Cu3Ge [Pm-3m] | r2SCAN meta-GGA | formation energy 0.0 eV per atom